single adatom of Ir at a step of type A (square microfacet) on Au(111) by GGA-PBEsol (remark: the same calculation in r2SCAN+rVV10 missed its lab check on metal adatoms; the adatom is metastable, as it's lower once it enters or rearranges the surface) → ΔE_ads at the bottom of the step, from the free atom (negative for exothermic adsorption) -5.646 eV
glassy In2O3, In atom (bonded to 6 O; 3.95 Å from the defect) at an O vacancy with one H 2.6 Å away (charge -1; as H on metal; the missing O was bonded to 4 In; the metals nearest to the vacant site are In at 1.8 Å, In at 2.1 Å, In at 2.3 Å, In at 3.0 Å and In at 3.9 Å) by HSE06 on r2SCAN geometries (remark: such values missed their lab check, which had only other elements; a learned potential made the glass; it may ionize in a larger cell; metals trap two of the electrons, and in HSE06 such forms are almost never as stable as charge +1) → ¹¹⁵In quadrupolar coupling constant C_Q -146 MHz
amorphous In-Ga-Zn-O (In:Ga:Zn = 1:3:2), O atom (bonded to 1 In, 1 Ga and 2 Zn; 3.40 Å from the defect) at interstitial H (charge +1; as a hydroxyl; nearest metals Ga at 2.4 Å, Zn at 2.6 Å, Ga at 2.7 Å, Ga at 2.9 Å and Zn at 3.0 Å) by HSE06 on r2SCAN geometries (remark: such values missed their lab check; a learned potential made the glass) → ¹⁷O quadrupole coupling C_Q (eQV_zz/h) -2.21 MHz
InGaZnO4 quenched into the amorphous state at 3 K ps⁻¹, O atom (neighbours Ga at 1.79 Å (which has 4 O), Ga at 1.84 Å (4 O), In at 2.23 Å (6 O)), defect-free quenched configuration #5, spectral broadening 1 eV, measured ZnO peak used as the energy calibration standard by r2SCAN with a full core hole (remark: not checked against measurements; a learned potential made the glass) → O K-edge absorption cross section at the 1st of 3 peaks 0.82 Mb, oxygen K-edge photoabsorption cross section at peak 2 of 3 0.98 Mb, O K-edge absorption cross section at the 3rd of 3 peaks 0.35 Mb
O-deficient, Y-doped monoclinic ZrO2 (P21/c), 12.5% of cation sites holding Y and 3.12% of O sites empty for charge neutrality, lattice-matched to the polar phase's (001) plane under 0% biaxial strain, own minimum-energy orientation, cation disorder from a single Zr28Y4O62 SQS by HSE06 on r2SCAN+rVV10 geometries (remark: not checked against measurements) → computed energy gap (counting any defect levels) 5.08 eV
cobalt monoaluminide (CoAl) in Pm-3m, under uniaxial strain perpendicular to (110), in-plane lattice parameters fixed by GGA-PBEsol → tensile Cauchy stress σ at a strain of 1.2% 4.31 GPa, tensile Cauchy stress σ at a strain of 3% 10.2 GPa, tensile Cauchy stress σ at a strain of 6% 18.4 GPa, tensile Cauchy stress σ at a strain of 9% 24.8 GPa, tensile Cauchy stress σ at a strain of 12% 29.6 GPa
tantalum(III) nitride (TaN) in P-62m, ε structure, shear loading along [0001] on (01-10), remaining stress components relaxed to zero by r²SCAN → minimum phonon frequency over q-points commensurate with a small supercell at a shear strain of 14% (excluding acoustic modes at Γ, imaginary given as negative) 3.74 THz, minimum phonon frequency over q-points commensurate with a small supercell at a shear strain of 17.5% (excluding acoustic modes at Γ, imaginary given as negative) 3.12 THz
amorphous InZnO_x (In/Zn = 1/3), In atom (bonded to 5 O; 3.84 Å from the defect) at interstitial H (charge +1; as a hydroxyl; nearest metals Zn at 2.4 Å, In at 2.5 Å, Zn at 2.5 Å, In at 2.6 Å and Zn at 3.0 Å) by LAK on r2SCAN geometries (remark: such values missed their lab check, which had only other elements; a learned potential made the glass) → ¹¹⁵In quadrupolar coupling constant C_Q -233 MHz
SiICH3* dissociation into SiCH3* and I* on the Si-terminated C49-TiSi2(021) surface (a < c < b) by r2SCAN+rVV10//rev-vdW-DF2 (remark: not checked against measurements) → energy of reaction with all species adsorbed separately -0.83 eV
amorphous In-Ga-Zn-O (In:Ga:Zn = 10:1:1), O atom (bonded to 4 In; 3.68 Å from the defect) at interstitial H (charge -1; as H on metal; nearest metals In at 1.9 Å, In at 2.2 Å, Ga at 2.9 Å, Zn at 2.9 Å and In at 3.1 Å) by HSE06 on r2SCAN geometries (remark: such values missed their lab check; a learned potential made the glass; usually not the lowest form at this charge) → ¹⁷O quadrupole coupling C_Q (eQV_zz/h) 1.11 MHz
O vacancy with extra H near the As-terminated In0.5Ga0.5As(001)/Al2O3 interface, a-Al2O3, 1.8 Å from interface 1 = upper As-terminated In0.5Ga0.5As(001) surface in contact with Al2O3 by HSE (remark: one site in one model) → total spin magnetic moment (q = +1) 0.00 μ_B, d_min of the H atom (bond to Al, q = +1) 1.685 Å, intrinsic atomic orbital (IAO) partial charge of H in charge state +1 -0.22 e
Pca2_1 Hf0.5Zr0.5O2 (001) slab in vacuum (3 cation layers), c-axis polarization, plane-by-plane Hf/Zr alternation, 1×2 surface supercell, 1 extra O²⁻ on the positive surface and as many missing from the negative surface per 53 Å² by PBEsol on r2SCAN+rVV10 geometries (remark: not checked against measurements; the bare film is only metastable; it may have no barrier to the lower form; only metastable) → energy of the modified slab minus that of the bare slab, per pair of charges added to the faces -2.048 eV
3C-SiC in F-43m, Au on Si's site, net spin 1 μB at charge +2 and 2 μB at charge +1 by DD-r2SCAN (remark: such values missed their lab check) → vertical emission energy for radiative capture of an electron by the defect in charge state +2 2.19 eV, vertical photoionization energy for hole emission from charge state +2 0.41 eV
slab model of the monoclinic ZrO2 (111) surface (P21/c, free-standing, 6 cation layers), aluminum doping in the second cation plane, 2 Al in place of Zr plus 1 O vacancy per 49 Å², bare surfaces by one-shot HSE06 on r2SCAN+rVV10 orbitals and geometries (remark: not checked against measurements) → Al solution energy referenced to α-Al2O3 and m-ZrO2 1.014 eV per Al
MgAl2O4 spinel in Fd-3m, Zn on Al's site by DD-RSH-CAM (remark: a lower state may be missing; a further charge may be stable; this method missed its lab check) → most positive stable charge state 1 e, lowest thermodynamically stable charge state -1 e
Si0.5Ge0.5(100)-(2×1) with one F per dimer atom, etch step F2(g) → F (on a further Ge) + F (on a further Si), with the surface's Si-Ge and Ge-F parted, and Ge-F formed (the first reaction of F2 near the Si-Si back bond of (*Si)SiF3; once the site has reacted with 2 F2), near the site: one Si atom starts bonded to Si at 2.34, Si at 2.36, Si at 2.38, Ge at 2.40 Å, 1.22 nm² cell by r2SCAN+rVV10 (remark: not checked against measurements; one random arrangement of the alloy) → reactant adsorption energy before reaction (negative means binding) -0.23 eV, reaction energy from the separated reactants to the product -6.11 eV
monoclinic ZrO2 in P21/c, Ti on Zr's site next to Y on Zr's site, charge 0, spin 1/2, about C1 symmetry, nucleus: Y with 7 O at 2.16 to 2.47 Å, part of the defect, 4.61 Å from the atom with the most spin by DD-PBE0 on HSE06 geometries (remark: a lower, rearranged state exists) → spin density integrated over the atom's Voronoi cell 0.004 electrons
gaseous GaHF, name: fluorohydridogallium by binary-encounter-Bethe (BEB) theory on G0W0 levels//ωB97X-D3(BJ) (remark: not checked against measurements) → Maxwell-averaged electron ionisation rate coefficient ⟨σv⟩ at Te = 2 eV 1.4e-16 m³/s, Maxwell-averaged electron ionisation rate coefficient ⟨σv⟩ at Te = 3 eV 1e-15 m³/s, Maxwell-averaged electron ionisation rate coefficient ⟨σv⟩ at Te = 5 eV 6e-15 m³/s, Maxwell-averaged electron ionisation rate coefficient ⟨σv⟩ at Te = 10 eV 3.1e-14 m³/s
AlN(10-10) with NH2 and H coadsorbed on all surface Al and N sites, respectively (one per site), reaction N-H* + AlH3(NEtMe2) → N-AlH2(NEtMe2)* + H2 (first ligand exchange), cell area 0.93 nm² by RPBE//r2SCAN+rVV10 (remark: not checked against measurements) → E_ads before reaction (negative = bound) 0.00 eV, energy of reaction ΔEr (reactants and products both separated) -0.10 eV, relative energy of the adsorbed product state before desorption (separated reactants = 0) 0.12 eV, gaseous product desorption energy -0.22 eV
gaseous LaCp2Br, name: bromobis(cyclopentadienyl)lanthanum by ωB97M-V//ωB97X-D3(BJ) (remark: not checked against measurements) → VIE 8.60 eV, ionization energy (adiabatic) 8.08 eV, vertical electron affinity EA_v 0.48 eV, adiabatic electron affinity (EA_a) 0.62 eV, vertical photodetachment energy of the anion 0.63 eV
hexagonal La2O3 in P-3m1, Zr on La's site next to a vacancy of O, charge +2, spin 1/2, on the O site with 4 La at a mean 2.39 Å, about C3v symmetry, nucleus: La with 7 O at 2.35 to 2.93 Å, 3.82 Å from the atom with the most spin, mean of 6 alike by DD-PBE0 on HSE06 geometries (remark: hardly checked against measurements for such a metal; the orbital term is left out, and may be large; the isotropic part lacks core polarization) → isotropic part of the ¹³⁹La hyperfine tensor 10.9 MHz, anisotropic ¹³⁹La hyperfine coupling constant b (A∥ = a + 2b) 0.28 MHz
clean (111)A surface of InP with 2×2 reconstruction, reaction PH2C(CH3)3(g) → PHC(CH3)3* + H* (dissociative adsorption; PHC(CH3)3 goes to the In atom and H to the P atom) at two bonded surface atoms (bare In and bare P), 1.80 nm² supercell by r2SCAN+rVV10 (remark: this method missed its lab check on barriers) → transition-state energy relative to the adsorbed state 1.11 eV, transition-state energy relative to the separated reactants 0.27 eV, activation energy for the back reaction 0.98 eV
(101)-oriented alpha-cristobalite SiO2 with 4.9 Q3 Si-OH surface sites per nm², band of the C-C stretch of CH bonded to two C and Ru (mixed with the bend of CH bonded to two C and Ru; the lower in wavenumber of 2 such; 2 modes per cell) at the reacting site before the step O-Ru(EtCp)* + N2H4 → O-Ru(NHNH2)* + EtCpH (earlier: Ru(EtCp)(dmpd) binds at O-H and loses dmpd as Hdmpd; dmpd = 2,4-dimethylpentadienyl), 1.6 nm² surface cell by rev-vdW-DF2 (remark: not checked against measurements) → infrared intensity per cell for polarization perpendicular to the surface 0.7 km/mol
gallium mononitride (GaN), Mn–P defect pair (Mn_Ga–P_N), charge +1, spin 3/2, about Cs symmetry, nucleus: Ga with 4 N at 1.93 to 1.98 Å, 3.28 Å from the atom with the most spin, mean of 2 alike by r2SCAN on HSE06 geometries → ⁶⁹Ga nuclear quadrupole coupling eQV_zz/h 9.90 MHz, spin density integrated over the atom's Voronoi cell 0.012 electrons
Si3N4/Al0.25Ga0.75N stack with interfaces on the polar Al0.25Ga0.75N faces, N dangling bond (backed by two Si and one Ga) (charge +1; 1.4 Å into the amorphous Si3N4 from the interface at the metal face (0001) of Al0.25Ga0.75N; nearest its centre are N at 0.0 Å, N at 1.5 Å and Si at 1.9 Å) in a stack by PBEsol on HSE06 geometries (remark: atoms' shifts narrowly missed their lab check; one small model of the interface) → defect-induced initial-state ΔEB(N 1s) for one atom at a distance of 3.2 Å from the defect center 0.40 eV, defect-induced initial-state ΔEB(N 1s) for one atom at a distance of 3.3 Å from the defect center 0.37 eV
beryllium selenide (BeSe) in F-43m, (111) slab, 20.9 Å thick slab, stepped cut, 7.31 × 7.31 Å surface cell, γ = 60°, Be atom 2.42 Å below the topmost atom on one of the two faces by r²SCAN (remark: may depend on the slab's thickness) → Bader effective charge Q 1.61 e, closest Be-Se contact 2.227 Å
amorphous In-Ga-Zn-O (In:Ga:Zn = 2:1:3), O atom (bonded to 2 In and 1 Zn; 3.33 Å from the defect) at interstitial H (charge -1; as a hydroxyl; nearest metals In at 2.5 Å, In at 2.5 Å, Zn at 2.9 Å, In at 2.9 Å and Zn at 3.0 Å) by r²SCAN (remark: not checked against measurements; a learned potential made the glass; metals trap two of the electrons, and in HSE06 such forms are almost never as stable as charge +1; includes a lasting rearrangement of the glass; without the cell's charged background, about 0.2 eV higher per unit of positive charge; with the core hole its sign may differ) → initial-state chemical shift of the O 1s binding energy from its mean in the defect-free film -0.57 eV, initial-state contribution to the O 1s binding energy shift, referenced to the same atom with no defect present -0.03 eV
HCOOH* → CHOH* + O* on Ir(211) already carrying 9.1 × 10¹⁴ CO/cm², supercell area of 1.09 nm² by RPBE//rev-vdW-DF2 (remark: the barrier may be too high, as the path starts above the reactants' lowest state) → ETS − E(separately adsorbed products) 0.28 eV, transition-state energy referenced to the vapour-phase reactant 2.31 eV, change in transition-state energy from the clean surface, with both energies relative to the gas 1.91 eV
amorphous In-Ga-Zn-O (In:Ga:Zn = 2:1:2), In atom (neighbours O at 2.11, 2.13, 2.18, 2.20 and 2.24 Å; H at 1.90 Å; nearest metal Zn at 2.84 Å; 1.9 Å from the defect) at two interstitial H from a split H2 (charge 0; as one H on metal and a hydroxyl; the metals nearest to either H are In at 1.9 Å, Zn at 2.4 Å, Zn at 2.4 Å, Zn at 2.5 Å and Zn at 2.5 Å) by LAK ΔSCF on r2SCAN geometries (remark: not checked against measurements; a learned potential made the glass) → In 3d XPS binding energy shift vs. the mean over In atoms in the defect-free film -0.45 eV
substitutional In on the Ta site in amorphous Ta39Al14N47, mean across local environments, one per site by RPBE on r2SCAN geometries (remark: not checked against measurements; a learned potential made the glass; some hops don't start from their lowest state; sites were chosen for an easy hop of the host's atom) → vacancy binding energy, Eb, with a neighbouring Ta vacancy (positive if attractive) -0.07 eV, barrier to jump into a neighbouring Ta vacancy 0.21 eV, difference in vacancy-mediated diffusion activation energy from Ta self-diffusion, taken as barrier difference less vacancy binding energy -1.41 eV
subsurface interstitial H under the Ru(10-11) surface, the most weakly bound atom of an adsorbed layer of 10.6 H atoms/nm² (7 per cell), with the others left on the surface, most stable site 2.15 to 4.3 Å deep by rev-vdW-DF2 → largest shift in a host atom's position caused by all hydrogen atoms in the cell 0.06 Å, E_strain of the host lattice (whole cell, due to all H atoms) 0.17 eV
amorphous In-Ga-Zn-O (In:Ga:Zn = 1:2:1), O atom (bonded to 3 Ga; 3.28 Å from the defect) at interstitial H (charge -1; as a hydroxyl; nearest metals Ga at 2.4 Å, Ga at 2.4 Å, In at 2.8 Å, Ga at 2.9 Å and Ga at 3.0 Å) by LAK on r2SCAN geometries (remark: such values missed their lab check; a learned potential made the glass; it may ionize in a larger cell; metals trap two of the electrons, and in HSE06 such forms are almost never as stable as charge +1; includes a lasting rearrangement of the glass) → ¹⁷O quadrupole coupling C_Q (eQV_zz/h) 5.07 MHz